We ran r²SCAN on C substituting for N (site 4 of 4) in Ta7NbN4 (space group P3m1) (1 in 16) and found that its lattice constant a is 3.087 Å, its lattice constant c is 19.52 Å, its average bond length at the dopant site (6 nearest neighbors) is 2.167 Å and its relative change in volume per atom is 0.187 %.